First-principles data

## TaNb2SiC4 in P3m1, at 4.5 GPa
GGA-PBEsol results
remark: without LO-TO splitting
highest phonon wavenumber at q = 0 (without LO–TO splitting): 732 cm⁻¹

## tetragonal PbHgCu₂Te₄ in I-42m, #121
GGA-PBEsol results
incompressibility: 49 GPa

## KRb3Tl2I6 in C2
PET-MAD-S 1.6 (machine-learned potential) results
volume per atom: 47.2 Å3/atom

## tetragonal SnInZn₄Zr₆ in I4/mmm, #139
GGA-PBEsol results
enthalpy of formation: -0.34 eV atom⁻¹

## monoclinic Au₅Pt in C2/m, #12, at 8 GPa
PET-MAD-S 1.6 (machine-learned potential) results
volume per atom: 16.4 Å3/atom

## tetragonal CuNi₅ in P4/mmm, #123
r²SCAN results
volume per atom: 10.7 Å3/atom

## rhombohedral ordered Mg₀.₈Zn₀.₂Se in R3m, #160
PET-OMat-S (machine-learned potential) results
shear modulus (VRH average): 16.68 GPa
Young's modulus (Voigt–Reuss–Hill average): 44.64 GPa
c11: 72.70 GPa
c12: 34.37 GPa
c13: 29.82 GPa
c33: 79.63 GPa

## trigonal HfAgKF₆ in P312, #149
GGA-PBEsol results
computed E_g (direct): 3.261 eV